Computed values

ErNbMo₄ (No. 216) / PBEsol / energy of formation: 0.2 eV/atom